GGA-PBE gives GaInNAs in P3m1 a formation energy of -0.1 eV/atom.